Computed values

| Compound | Symmetry | System | Method | Work function [eV] |
|---|---|---|---|---|
| AgAl | P4/mmm, No. 123 | (100) slab, d_slab = 12.8 Å | DFT (LDA) | 4.41 |